Simulation summary

[HSE06] Mg8SeSTe6 in Pm, -2% uniaxial strain along [010]: unit-cell edge length a = 7.268 angstrom, lattice constant b = 8.748 angstrom, lattice constant c = 7.788 angstrom, mass density = 3.592 g/cm3, average nearest-neighbour interatomic distance = 2.621 angstrom, shortest center-to-vertex distance in the Se coordination polyhedron = 2.577 angstrom
[PET-OMAD-S (machine-learned potential)] WSe3 in Pm-3m, +0.8% biaxial strain in the (001) plane: softest optical mode frequency at q = 0 (negative if unstable) = -46.56 cm^-1